| compound | method | nearest-neighbour distance to Ag at the saddle point for the most facile hop [angstrom] | transition-state height above the clean surface's topmost atom, for the lowest-barrier hop [angstrom] | Bader charge in the transition state (TS) of the easiest hop [e] | absolute Hirshfeld spin moment of the adatom at the saddle point of the easiest hop [Bohr magnetons] |
|---|---|---|---|---|---|
| lone Ti ad-atom on Ag(100) | r2SCAN+rVV10 | 2.65 | 2.04 | 0.75 | 2.56 |